Calculated properties

Compound & Symmetry & Functional & Calculated Eg [eV] & experiment \\
\hline
Mg2Ti3O8 & P6_3mc, no. 186 & GW (G0W0 from r2SCAN) & 4.9 & - \\
HfPd12Au6 & R-3 & r2SCAN meta-GGA & 0.0 & - \\
AcSbO2Se & Cmcm, no. 63 & HSE06 hybrid DFT & 3.1 & - \\
Ni2RhTe2 & P2_1/m, no. 11 & HSE06 hybrid DFT & 0.0 & - \\
Hf3B2Bi & P6_3/mmc, no. 194 & r2SCAN meta-GGA & 0.0 & - \\
Y2Pt4AuSi3 & P-4m2, no. 115 & r2SCAN meta-GGA & 0.0 & - \\
Ag2Zr3OF12 & R-3m & HSE06 hybrid DFT & 5.1 & - \\
BaSc2Si3O10 & P21/m & GW (G0W0 from r2SCAN) & 8.3 & - \\
Na4NiI6F & Cm, no. 8 & r2SCAN+U+rVV10 & 0.6 & - \\
TlPbAsF6 & P3 & HSE06 hybrid DFT & 4.8 & - \\
CaRuBN & P4/nmm, no. 129 & HSE06 hybrid DFT & 0.0 & - \\
CuCr3(PO4)4 & Pm, no. 6 & HSE06 hybrid DFT & 0.6 & - \\
UNi2P2 & I4/mmm, no. 139 & HSE06 hybrid DFT & 0.0 & - \\
Sn2MoO6 & P4_2/mnm, no. 136 & HSE06 hybrid DFT & 1.9 & - \\
rhombohedral B4C & R-3m & GW (G0W0 from r2SCAN) & 2.6 & band gap = 2.0 eV (icosahedral) \\
Rb3KBe2F8 & P-3m1, no. 164 & HSE06 hybrid DFT & 8.7 & - \\